Calculated properties

The reaction Si-H* + MoOF4 → Si-(MoOF4·H)* on Si(100)-(2×1), with one H on each dimer atom (1.18 nm² cell) was studied in r2SCAN+rVV10, where its H–Mo separation at the saddle point for the bond that forms equals 1.89 Å, its O–Si separation at the saddle point for the bond that forms equals 2.04 Å, its dTS(Si–H) of the bond cleaved in the reaction equals 1.62 Å and its lower limit of the transition-state imaginary frequency equals 164 cm^-1.